PBEsol on HSE06 geometries run on HfSiO₄ (hafnium orthosilicate) (I4₁/amd, no. 141), manganese at the hafnium position (Mn_Hf), charge +1, spin 2, about Cs symmetry, nucleus: Si with 4 O at 1.59 to 1.64 Å, 2.64 Å from the atom with the most spin (remark: the ground state is unsure; the isotropic part lacks core polarization) finished: ²⁹Si a_iso = -3.36 MHz, ²⁹Si anisotropic hyperfine parameter b (with A∥ = a + 2b) = -0.76 MHz
r²SCAN+rVV10 run on a-SrTiO₃, reaction Ti-O + NH3 → Ti-NH2 + H-O of one molecule with one Ti-O bond, at one 1.98 Å bond picked for a low transition state and for a low product, with the attacked Ti bonded to 5 O, and the leaving O to 3 Ti and 1 Sr at angles of 96°, 107° and 156° to the bond (remark: not checked against measurements; a learned potential made the glass; other bonds change too; the search is unsure in glasses with a metal) finished: energy of the pre-reaction complex relative to the gas-phase molecule and the bare glass = -0.05 eV
G0W0@ωB97X-D3(BJ)//ωB97X-D3(BJ) run on gaseous SbH2(SiMe3), name: dihydrido(trimethylsilyl)antimony (remark: not checked against measurements) finished: binding energy of the occupied level numbered 2 from the HOMO, degenerate sets counted once = 10.2 eV, binding energy of the occupied level numbered 3 from the HOMO, degenerate sets counted once = 11.1 eV, binding energy of the occupied level numbered 4 from the HOMO, degenerate sets counted once = 11.9 eV, binding energy of the occupied level numbered 5 from the HOMO, degenerate sets counted once = 13.8 eV, binding energy of the occupied level numbered 6 from the HOMO, degenerate sets counted once = 14.0 eV, binding energy of the occupied level numbered 7 from the HOMO, degenerate sets counted once = 14.5 eV
DD-r²SCAN + one-dimensional multiphonon theory with HSE06 coupling run on 4H-silicon carbide, complex formed by titanium at the silicon position and beryllium at the silicon position (Ti_Si–Be_Si), hk configuration on Si sites, total magnetic moment 2 μ_B for q = 0 and 1 μ_B for q = -1 (remark: the spin is unsure; the carrier changes its orbital on the way; from an extrapolated curve; near or past the s-wave limit, so it only shows fast capture; such values missed their lab check badly, and real capture can be far faster) finished: σp(T = 300 K) for direct multiphonon capture of a hole at a defect of charge -1 = 3.2e-13 cm²
r²SCAN on r²SCAN+rVV10 geometries run on freestanding ZrO₂ membrane with (101) faces and 6 cation layers, derived from the tetragonal P42/nmc polymorph, indexed on a 3.6 × 3.6 × 5.2 Å cell, with 2 H2O taken up on each face, doped with 2 N for O and 1 O vacancy per 45 Å² cell, dopants in the second cation layer (remark: the same calculation in r2SCAN+rVV10 missed its lab check; includes a lasting rearrangement of the host) finished: ΔE_seg referenced to the centre of the slab (negative favours segregation) = -0.312 eV per N
RPBE run on Ga at the Cu/TaN coincidence phase boundary, (111) plane of Cu against the N-terminated (0001) plane of WC-type TaN, one solute atom per 0.66 nm², with TaN strained -0.6% and -0.6% to fit a 4:3 surface-cell match at 30° rotation (remark: the same calculation in r2SCAN missed its lab check; an idealized interface, with no sites tried inside the TaN; the fracture surfaces are metastable) finished: ΔW_sep per solute atom (Rice-Wang), solute on the Cu fracture surface, negative for embrittlement = -0.29 eV
r²SCAN+rVV10 run on α-cristobalite SiO₂(101) slab bearing 4.9 single silanols (≡Si-OH) per square nanometer of surface, band of the Si-O stretch of O bonded to Al and Si (mixed with the Al-O stretch of O bonded to Al and Si; one mode per cell) at the reacting site after the step O-SiMe3* + AlCl3 → O-AlCl2* + SiMe3Cl (earlier: SiMe3(NMe2) binds at O-H and loses NMe2 as HNMe2), simulation cell of 1.6 nm² (remark: not checked against measurements; the product may have lower forms) finished: infrared intensity per cell for polarization perpendicular to the surface = 220 km/mol
transition-state theory on rev-vdW-DF2//r²SCAN+rVV10 run on β-Si3N4(0001) with 6.0 Cl and 6.0 NH per nm², etch step (*N)SiCl3 + HCl(g) + H2O(g) → *NH + H2O(g) + SiCl4(g) (HCl breaking the last Si-N back bond, with H2O as the proton's relay; once the site has reacted with 2 HCl), 1.50 nm² cell (remark: r2SCAN+rVV10 missed its lab check on barriers; includes the strain of a crowded layer) finished: log10 of the rate constant in s⁻¹ for passage from the adsorbed state through the TS at 25 °C = -11.1, log10 of the rate constant in s⁻¹ for passage from the adsorbed state through the TS at 250 °C = -1.8, log10 of the rate constant in s⁻¹ for passage from the adsorbed state through the TS at 600 °C = 3.1
r²SCAN molecular dynamics run on bare a-InGaZnO₄, one impact of a neutral 25 eV Ar atom, incident at 90° to the surface plane, undeflected path 0.86 Å from O and 1.02 Å from Zn, respectively 2.0 and 2.0 Å beneath the highest host atom, depth positive below that atom, target temperature 0 K (remark: one trajectory, not a mean; a learned potential made the glass) finished: E_kin of the projectile at 70.7 fs = 2.34 eV, E_kin of the projectile at 88.7 fs = 2.39 eV, E_kin of the projectile at 106.7 fs = 2.40 eV, E_kin of the projectile at 124.7 fs = 2.40 eV, E_kin of the projectile at 142.5 fs = 2.40 eV
PBEsol on r²SCAN geometries run on HfC (hafnium monocarbide) (Fm3̄m, no. 225), rhodium diffusion via vacancies, substitutional on the Hf site, paired with V_Hf (remark: not checked against measurements) finished: impurity–vacancy binding energy (positive if attractive) = 1.42 eV
LAK on r²SCAN geometries run on In2O3 (Ia-3) with Br on 4.17% of the O sites (1.9×10²¹ cm⁻³), periodic array of neutral dopants, at the undoped r2SCAN lattice, no spin-orbit coupling (remark: the same calculation in HSE06 missed its lab check) finished: computed doping-induced band gap change between the host-like band edges = 0.067 eV
HISS run on monoclinic hafnium dioxide (P2₁/c, no. 14), complex formed by a missing oxygen atom and yttrium at the hafnium position (v_O–Y_Hf), O site with 3 Hf ligands, mean bond length 2.08 Å, net spin moment 0 μB when the charge is +1 and 1 μB when it is 0, metastable geometry at charge 0 (remark: the host also self-traps holes; such values missed their lab check) finished: luminescence band width at 0 K for capture of a hole by the defect with charge 0 = 0.54 eV
r²SCAN-D4/SMD//B3LYP-D4 run on acidic H₃O⁺-promoted hydrolysis of GeH(GeH₃)(OH)-GeH₃ in water breaking the Ge-Ge bond (cluster model of Ge), 1 M etchant, +3 explicit H2O, direct reaction, no adduct formed (remark: this method missed its lab check; the change with temperature is unreliable; probably too high, as the hydronium must stay beside the bond; ωB97M-V's barriers for Ge and SiGe are far above those from measured etch rates) finished: log10 of the per-bond transition state theory rate in s⁻¹ at 80 °C in 1 M etchant = -13.2, log10 of the per-bond transition state theory rate in s⁻¹ at 160 °C in 1 M etchant = -10.2
r²SCAN+rVV10 run on bare GaAs(110) surface, surface Ga atom (bonded to 3 As, and to Cl of the adsorbate; 0.6 Å below the adsorbate-free surface's top heavy atom) beside intact adsorbed Cl2, areal coverage of 0.74 per square nanometer (remark: at best metastable, as a reacted form is lower) finished: minimum bond distance r_min(Ga–As) = 2.41 Å, Ga-As bond length (max) = 2.57 Å, Ga–Cl bond length to the adsorbate = 2.35 Å
HSE06 run on hexagonal gallium(III) nitride, complex formed by a missing gallium atom and manganese at the gallium position (v_Ga–Mn_Ga), charge +2, spin 5/2, about Cs symmetry, nucleus: Ga with 4 N at 1.93 to 1.95 Å, 6.11 Å from the atom with the most spin, mean of 2 alike (remark: a state with opposed spins is lower; the ground state is unsure; the isotropic part lacks core polarization) finished: ⁶⁹Ga isotropic hyperfine coupling = -20.3 MHz, axial hyperfine coupling constant b of ⁶⁹Ga (with A∥ = a + 2b) = -0.21 MHz
r2SCAN run on cubic BN (F-43m) with Ge at 3.12% of the N positions and a dopant density of 2.7 × 10²¹ /cm³, periodic doping, neutral charge state, lattice vectors held at pristine r2SCAN values, 3m symmetry at the dopant, SOC off (remark: not checked against measurements; another form is close in energy, and other methods may prefer it) finished: Ge share of the CB edge = 3.9 %, minority-minus-majority spin splitting of the conduction band minimum (CBM) = 0.035 eV
HSE06 ΔSCF run on Si₃N₄/Al₀.₂₅Ga₀.₇₅N stack with interfaces on the polar Al₀.₂₅Ga₀.₇₅N faces, Ga atom (bonded to 3 N at 1.94 to 1.98 Å; 1.9 Å from the defect's centre; 4.0 Å into the Al0.25Ga0.75N from the interface at the N face (000-1) of Al0.25Ga0.75N) at an N vacancy (charge +1; 3.3 Å into the Al0.25Ga0.75N from the interface at the N face (000-1) of Al0.25Ga0.75N) in a stack (remark: atoms' shifts narrowly missed their lab check; one small model of the interface) finished: Ga 2p binding energy shift referenced to the average in the interior of defect-free Al₀.₂₅Ga₀.₇₅N = 0.52 eV
TASK on r²SCAN geometries run on In₂O₃ (Ia-3) doped with molybdenum to 9.5×10²⁰ cm⁻³ (3.12% of the indium sites), ordered neutral dopants, site CN = 6 (O neighbors), undoped-host lattice (r2SCAN), site sym. -3, w/o SOC (remark: not checked against measurements; another form is close in energy, and other methods may prefer it) finished: magnetic moment per dopant atom = 2.97 μ_B, site-projected magnetic moment of Mo = 2.60 μ_B, mag. moment on the atoms bonded to Mo = -0.11 μ_B
HISS run on w-aluminum nitride, hafnium at the aluminum position (Hf_Al), net magnetization 1 μB (q = 0), 2 μB (q = -1) (remark: the spin is unsure; such values missed their lab check) finished: reorganization energy in charge state 0, from the optimized geometry of charge state -1 = 0.98 eV, Huang–Rhys factor S for relaxation in charge state 0 from the geometry of charge state -1 = 25, effective mode energy in charge state 0, one-dimensional 0/-1 configuration coordinate = 34 meV, reorganization energy in charge state -1, from the optimized geometry of charge state 0 = 0.85 eV, Huang–Rhys factor S for relaxation in charge state -1 from the geometry of charge state 0 = 21, effective mode energy in charge state -1, one-dimensional 0/-1 configuration coordinate = 34 meV
r²SCAN+rVV10 run on adsorbed Ta monomer on compressively strained Mo(110) (1.5%, biaxial) finished: adatom–Mo bond length (shortest) at the most stable site = 2.49 Å, height above the topmost atom of the clean surface at the most stable adsorption site = 1.92 Å, Bader charge at the most stable site = 0.27 e, adatom local spin magnetic moment, magnitude, by Hirshfeld analysis at the energetically most favorable site = 0.00 μ_B
r2SCAN run on theta-aluminium oxide, Ruᵢ diffusion, path: the lowest for long-range travel along one line, charge +1 (remark: the supercell may bias an open shell's anisotropy; a doubtful electronic state; not checked against measurements) finished: strain derivative of the migration barrier for biaxial strain in the (001) plane (tensile positive) = -22 meV/%, strain derivative of the migration barrier for uniaxial stress along [100] (tensile strain positive) = 9 meV/%
LAK ΔSCF on r²SCAN geometries run on In-Ga-Zn oxide (amorphous, 3:1:1 metal atomic ratio), O atom (of those within 4 Å) whose 1s level changes most at an O vacancy (charge 0) (remark: not checked against measurements; a learned potential made the glass; some sites may ionize in a larger cell; some sites aren't minima in HSE06; some sites include a lasting rearrangement of the glass) finished: site-averaged O 1s CLS in 3-fold indium coordination (6 sites, site BE minus mean O BE in the defect-free film) = -0.42 eV, mean O 1s binding-energy shift of the 4 sites coordinated by 3 In and 1 Ga, referenced to the mean for O in the defect-free film = 0.57 eV, mean O 1s binding energy of the 3 sites bound to 1 In, 1 Ga and 2 Zn minus that of all O atoms in the defect-free film = 0.35 eV
HSE06 on r²SCAN geometries run on amorphous In-Ga-Zn oxide (In:Ga:Zn = 2:1:2), In atom (bonded to 4 O; 3.86 Å from the defect) at an O vacancy holding two H (charge 0; as two H on metals; the missing O was bonded to 3 In and 1 Zn; nearest metals In at 2.0 Å, Zn at 2.1 Å, In at 2.2 Å, In at 2.3 Å and Zn at 3.6 Å) (remark: such values missed their lab check, which had only other elements; a learned potential made the glass) finished: quadrupole coupling constant C_Q of ¹¹⁵In = -239 MHz
r²SCAN on HSE06 geometries run on h-boron nitride, complex formed by a missing nitrogen atom and antisite boron on the nitrogen sublattice (v_N–B_N), at the measured lattice, charge 0, spin 1/2, about Cs symmetry, nucleus: B with 2 N at 1.43 to 1.44 Å and 1 B at 1.58 Å, 1.58 Å from the atom with the most spin (remark: in a test radical the isotropic part was over 25% off the all-electron value) finished: isotropic ¹¹B hyperfine coupling constant = -16.5 MHz, A_dip(¹¹B) (A∥ = A_iso + 2A_dip) = 2.43 MHz
r2SCAN run on interstitial O near the Si(001)/Si₄O₅N₂ interface, 2.7 Å into the amorphous Si4O5N2 from interface 1, bonded to 1 N + 1 Si at charge 0, bonded to 2 Si at charge -2, Fermi level at the VBM of Si, against O2 molecules (remark: one site in one model; not converged with the cell's size; not checked against measurements) finished: formation energy of the -1 charge state = 0.05 eV
rev-vdW-DF2 run on a single V adatom on θ-TaN(0001), with a full layer of NH in the places of the next N (remark: an idealized termination) finished: adatom–N bond length (shortest) at the most stable site = 1.89 Å, height above the topmost atom of the clean surface at the most stable adsorption site = -0.05 Å, Bader charge at the most stable site = 1.15 e, adatom local spin magnetic moment, magnitude, by Hirshfeld analysis at the energetically most favorable site = 1.56 μ_B
rev-vdW-DF2 run on CHCHCHC adsorbed on Rh(100) (remark: this method missed its lab check) finished: ΔE_form (ref. CH₄(g) and H₂(g)) = 3.40 eV
r²SCAN+rVV10 run on near-interface N-Ga3 dangling bond for HfO₂ on GaN(0001), 1.2 Å into the GaN from interface 2, the N face, (000-1), of GaN against HfO2, total charge 0, reaction: N• + H2 → N-H + H (remark: one path at one site in one model; not checked against measurements) finished: reaction energy from isolated reactants to isolated products = 0.06 eV
HSE06 run on C at the Te position paired with a vacancy of Te across the layer in a free-standing 2H-MoTe₂ monolayer (remark: not checked against measurements) finished: formation energy when neutral (from graphite and solid Te) = 3.83 eV
rev-vdW-DF2 with HSE06 band edges run on orthorhombic tantalum(V) nitride, erbium at the tantalum position (Er_Ta), substitutional on Wyckoff site 4c, surrounded by 6 nitrogen atoms at a mean 2.08 Å, atoms taken from and returned to the pure elements (remark: a lower state may be missing; the guest's 4f shell is frozen; not checked against measurements) finished: defect formation energy with EF halfway between the VBM and CBM = 0.88 eV, preferred defect charge q with the electron chemical potential at mid-gap = -2 e
HSE06 run on ordered Sc₀.₁₂₅Al₀.₈₇₅N (Cm, no. 8), niobium at the aluminum position (Nb_Al), ordered alloy, Wyckoff position 2a, coordinated by 4 N at an average distance of 1.91 Å finished: ZPL (h⁺ capture at q = +1) = 2.83 eV, reorganization energy for hole capture by the q = +1 defect = 0.77 eV, average phonon energy for hole capture in charge state +1 = 90 meV, lower-bound estimate of the Huang–Rhys parameter S for hole trapping in charge state +1 = 8.6, classical energy barrier for hole capture by multiphonon emission at charge +1 = 1.39 eV, emission peak energy for radiative hole capture in charge state +1 = 2.06 eV
r²SCAN+rVV10//rev-vdW-DF2 run on the reaction Ir(EtCp)(chd)* → Ir(EtCp)* + chd* on Ir(111) precovered with 7.4 O per nm², 1.61 nm² cell, chd: 1,3-cyclohexadiene (remark: the same calculation in rev-vdW-DF2 missed its lab check on clean surfaces' barriers; includes a transfer of charge that depends on the cell, and is probably overstated; an adsorbed state may be short-lived; DFT didn't follow the whole path) finished: activation barrier relative to the adsorbed reactant = 1.16 eV